Calculated properties

- In3Pb (Pm-3m): r2SCAN density 8.183 g/cm³, mean distance to the nearest neighbour 3.408 Å, lattice constant a 4.819 Å, mean distance from the Pb site to its 12 nearest neighbours 3.408 Å
- CSe2 (Cmce), at 1.5 GPa: HSE06+D3 density 3.530 g/cm³, mean distance to the nearest neighbour 1.687 Å, shortest distance from C to its first shell of neighbours 1.687 Å, longest distance from C to its first shell of neighbours 1.687 Å, change in volume -19.44 %
- InAl$_{3}$As$_{4}$ (I$\bar{4}$2m): r2SCAN density 4.267 g/cm³, mean distance to the nearest neighbour 2.478 Å, lattice constant a 5.780 Å, lattice constant c 11.54 Å, mean distance from the As site to its 4 nearest neighbours 2.504 Å
- Sn$_{3}$Pb$_{2}$SeTe$_{4}$ (C2/m): r2SCAN density 7.003 g/cm³, mean distance to the nearest neighbour 3.128 Å, lattice constant a 14.93 Å, lattice constant b 4.504 Å, lattice constant c 11.02 Å, β of the conventional cell 119.5 °
- TiW (Fd$\bar{3}$m): r2SCAN density 11.99 g/cm³, mean distance to the nearest neighbour 2.752 Å, lattice constant a 6.355 Å, mean distance from the Ti site to its 8 nearest neighbours 2.752 Å
- Sr$_{2}$In$_{2}$O$_{2}$Te$_{3}$ (C2/m): r2SCAN density 5.792 g/cm³, mean distance to the nearest neighbour 2.466 Å, lattice constant a 14.11 Å, lattice constant b 4.236 Å, lattice constant c 9.113 Å, β of the conventional cell 120.4 °
- Ti$_{2}$Fe$_{3}$P$_{2}$ (R3m): HSE06 density 6.616 g/cm³, mean distance to the nearest neighbour 2.333 Å, lattice constant a 3.869 Å, lattice constant c 18.89 Å, mean distance from the Fe site to its first shell of neighbours 2.490 Å
- TaCoCu$_{4}$ (F$\bar{4}$3m): r2SCAN (remark: doubtful: a missing or small moment may come from starting with too little spin, or none) density 11.23 g/cm³, mean distance to the nearest neighbour 2.474 Å, lattice constant a 6.635 Å, mean distance from the Co site to its 16 nearest neighbours 2.780 Å
- phosphorus trifluoride (Ama2), at 2 GPa: r2SCAN+D3(BJ) density 2.505 g/cm³, mean distance to the nearest neighbour 1.581 Å, shortest distance from P to its first shell of neighbours 1.580 Å, longest distance from P to its first shell of neighbours 1.585 Å
- RbCa$_{2}$TaO$_{5}$ (Immm): r2SCAN density 5.384 g/cm³, mean distance to the nearest neighbour 2.169 Å, lattice constant a 3.985 Å, lattice constant b 6.056 Å, lattice constant c 10.90 Å, mean distance from the Ca site to its 7 nearest neighbours 2.476 Å
- Cu6MgAl (Fm-3m): r2SCAN density 7.213 g/cm³, mean distance to the nearest neighbour 2.601 Å, lattice constant a 7.358 Å, mean distance from the Cu site to its 12 nearest neighbours 2.601 Å
- Sc$_{2}$TiN (Immm): PBEsol density 3.825 g/cm³, mean distance to the nearest neighbour 2.115 Å, lattice constant a 3.222 Å, lattice constant b 4.060 Å, lattice constant c 10.07 Å, mean distance from the Ti site to its 2 nearest neighbours 2.030 Å
- Rb$_{2}$AuBr (Fm$\bar{3}$m): PBEsol density 5.509 g/cm³, mean distance to the nearest neighbour 3.526 Å, lattice constant a 8.143 Å, mean distance from the Rb site to its 8 nearest neighbours 3.526 Å
- Sc$_{6}$In$_{2}$O (Fm$\bar{3}$m): r2SCAN density 4.715 g/cm³, mean distance to the nearest neighbour 2.435 Å, lattice constant a 8.988 Å, mean distance from the Sc site to its first shell of neighbours 2.222 Å
- InNiSn (P4$_{2}$/mmc): r2SCAN density 8.179 g/cm³, mean distance to the nearest neighbour 2.681 Å, lattice constant a 4.381 Å, lattice constant c 6.182 Å, mean distance from the In site to its 10 nearest neighbours 2.930 Å
- TaRe2MoP4 (P3m1): r2SCAN density 11.02 g/cm³, mean distance to the nearest neighbour 2.440 Å, lattice constant a 3.275 Å, lattice constant c 12.54 Å, mean distance from the Re site to its 6 nearest neighbours 2.430 Å